First-principles data

Al2CuAg3 in Pm; DFT (PBEsol); mean distance from the Ag site to its first shell of neighbours 2.828 Å
Ag3Fr2I2Br3 in C2/m; DFT (r2SCAN); mean distance from the Ag site to its first shell of neighbours 2.917 Å